{"formula": "EuO", "sg": "#225", "xc": "r2SCAN+U, with Eu²⁺ and U = 5 eV", "E_g (r2SCAN+U, 4f electrons included) [eV]": 0.00}
{"formula": "Eu3Cu2P2N", "sg": "#139", "xc": "r2SCAN+U, with Eu²⁺ and U = 5 eV", "E_g (r2SCAN+U, 4f electrons included) [eV]": 0.00}
{"formula": "rock-salt EuS", "xc": "r2SCAN+U, with Eu²⁺ and U = 5 eV", "E_g (r2SCAN+U, 4f electrons included) [eV]": 0.44}
{"formula": "EuRh2Sb", "sg": "#63", "xc": "r2SCAN+U, with Eu²⁺ and U = 5 eV", "E_g (r2SCAN+U, 4f electrons included) [eV]": 0.00}
{"formula": "EuS2O3", "sg": "#12", "xc": "r2SCAN+U, with Eu²⁺ and U = 5 eV", "E_g (r2SCAN+U, 4f electrons included) [eV]": 2.91}
{"formula": "Eu2BS3Br", "sg": "P21/m", "xc": "r2SCAN+U, with Eu²⁺ and U = 5 eV", "E_g (r2SCAN+U, 4f electrons included) [eV]": 1.53}
{"formula": "EuPO4", "sg": "I41/amd", "case": "U: 5, valence: 3", "xc": "r2SCAN+U, with Eu³⁺ and U = 5 eV", "E_g (r2SCAN+U, 4f electrons included) [eV]": 2.20}
{"formula": "LiEuF3", "sg": "Pnma", "xc": "r2SCAN+U, with Eu²⁺ and U = 5 eV", "E_g (r2SCAN+U, 4f electrons included) [eV]": 3.99}
{"formula": "EuMg(CO3)2", "sg": "#148", "xc": "r2SCAN+U, with Eu²⁺ and U = 5 eV", "E_g (r2SCAN+U, 4f electrons included) [eV]": 3.35}
{"formula": "EuB2O3F2", "sg": "#31", "xc": "r2SCAN+U, with Eu²⁺ and U = 5 eV", "E_g (r2SCAN+U, 4f electrons included) [eV]": 4.10}
{"formula": "EuTaO4", "sg": "I41/a", "case": "U: 5, valence: 3", "xc": "r2SCAN+U, with Eu³⁺ and U = 5 eV", "E_g (r2SCAN+U, 4f electrons included) [eV]": 2.29}
{"formula": "YbAs2O4Cl", "sg": "Pnc2", "case": "U: 5, valence: 3", "xc": "r2SCAN+U, with Yb³⁺ and U = 5 eV", "E_g (r2SCAN+U, 4f electrons included) [eV]": 1.58}
{"formula": "CeCu3Mn4O12", "sg": "#204", "case": "U: 5, valence: 3", "xc": "r2SCAN+U, with Ce³⁺ and U = 5 eV", "E_g (r2SCAN+U, 4f electrons included) [eV]": 0.00}
{"formula": "GdNiC2", "sg": "Amm2", "case": "U: 5, valence: 3", "xc": "r2SCAN+U, with Gd³⁺ and U = 5 eV", "E_g (r2SCAN+U, 4f electrons included) [eV]": 0.00}
{"formula": "LiEuAlF6", "sg": "#14", "xc": "r2SCAN+U, with Eu²⁺ and U = 5 eV", "E_g (r2SCAN+U, 4f electrons included) [eV]": 3.55}
{"formula": "SrEuH4", "sg": "#11", "xc": "r2SCAN+U, with Eu²⁺ and U = 5 eV", "E_g (r2SCAN+U, 4f electrons included) [eV]": 2.09}
{"formula": "Eu2As2O7", "sg": "#12", "xc": "r2SCAN+U, with Eu²⁺ and U = 5 eV", "E_g (r2SCAN+U, 4f electrons included) [eV]": 0.82}
{"formula": "EuF2", "sg": "Pnma", "xc": "r2SCAN+U, with Eu²⁺ and U = 5 eV", "E_g (r2SCAN+U, 4f electrons included) [eV]": 3.16}
{"formula": "Eu2SiS4", "sg": "#11", "xc": "r2SCAN+U, with Eu²⁺ and U = 5 eV", "E_g (r2SCAN+U, 4f electrons included) [eV]": 2.06}